First-principles data

Calculations on the Σ9 (110)/(-7-78)[1-10] asymmetric tilt grain boundary in bcc Ta with GGA-PBEsol (remark: not checked against measurements; may depend on the cell's size) yield a work of separation of the interface of 4.16 J/m².
Calculations on the gas-phase dissociation Se(OMe)⁺ → Se + OCH3⁺ (rearranged) with ωB97M-V//ωB97X-D3(BJ) (remark: not checked against measurements) yield a dissociation energy (T = 0 K) of 0.77 eV.
Calculations on the aqueous oxidation of the Si-Si bond of SiH2(OH)-SiH2CH3 (a cluster model of carbon-doped silicon) by H2O2 (extra explicit H2O: 3, etchant: 1 M, path: alternative to the lowest found, mechanism: one-step oxidation) with LC-ωPBE-D3(BJ)/SMD//B3LYP-D4 (remark: this method missed its lab check) yield a largest free energy barrier at 25 °C measured from the reactants or any preceding minimum of 153.4 kJ mol⁻¹.
Calculations on NO adsorbed on Mo(321) with rev-vdW-DF2 (remark: this method missed its lab check; some starts fell apart, so it may be short-lived) yield an adsorption energy (negative values indicate binding) of -3.62 eV and a formation energy relative to NH$_{3}$(g), H$_{2}$O(g) and H$_{2}$(g) of 0.59 eV.
With r2SCAN-D4//ωB97X-D3(BJ), we obtain for the gas-phase dissociative electron attachment e⁻ + GaCl2(OMe) → GaCl2⁻ + OCH3 (remark: not checked against measurements) a thermochemical onset at 0 K of 0.46 eV.
Calculations on an O atom (bonded to 1 In and 3 Zn; 2.33 Å from the defect) at interstitial H (charge -1; as a hydroxyl; nearest metals Zn at 2.5 Å, Zn at 2.5 Å, Zn at 2.7 Å, In at 2.9 Å and Zn at 3.1 Å) in amorphous In-Zn mixed oxide with a molar In-to-Zn ratio of 1:2 with r2SCAN meta-GGA (remark: such values missed their lab check; a learned potential made the glass; it may ionize in a larger cell; metals trap two of the electrons, and in HSE06 such forms are almost never as stable as charge +1; includes a lasting rearrangement of the glass) yield a ¹⁷O NMR quadrupolar coupling parameter C_Q of -2.30 MHz and a quadrupole asymmetry parameter η of 0.74.
Calculations on the reaction HI* → H* + I* on Si-terminated tetragonal MoSi2(112) precovered with 14.5 O per nm² (1.24 nm² cell) with rev-vdW-DF2 (remark: this method missed its lab check on clean surfaces' barriers; the surface itself rearranges; the layer has a lower arrangement that the search missed; may include a further rebuilding of the surface) yield a forward activation barrier from the adsorbed reactant of 0.15 eV.
Calculations on an anatase TiO$_{2}$ supercell of 8 formula units with 1 Er and 1 Ta substituting for Ti (most stable arrangement identified, P1 cell fully relaxed at 0 GPa, ideal anatase axis convention with a ≤ b) with DFT-LDA (remark: not checked against measurements; includes local shifts around the defects) yield an average a-axis polar displacement of titanium atoms of 0.008 Å, an avg. Ti polar shift ∥ b of 0.001 Å and an average Ti polar off-centering along c of 0.048 Å.